{"formula": "amorphous InGaZnO4 (cooled at 3 K/ps)", "case": "Zn atom (bonded to 4 O; 3.69 Å from the defect) at an O vacancy holding two H (charge +2; as one H on metal and a hydroxyl; the missing O was bonded to 2 In, 1 Ga and 1 Zn; nearest metals Ga at 1.9 Å, Zn at 2.1 Å, In at 2.3 Å, In at 2.5 Å and Zn at 3.3 Å)", "xc": "r2SCAN", "remark": "not checked against measurements; a learned potential made the glass; without the cell's charged background, about 0.2 eV higher per unit of positive charge; with the core hole its sign may differ", "ΔEB(Zn 1s, initial state) with respect to the pristine-film Zn average [eV]": 0.67, "initial-state contribution to the Zn 1s binding energy shift, referenced to the same atom with no defect present [eV]": 0.19}